DFT results

a (110)-oriented HgCu2GeSe2Te2 surface [Fmm2] (8.9 Å slab) was studied in LDA (remark: doubtful: it includes the strain energy of another functional's geometry), where its surface energy equals 0.77 J/m².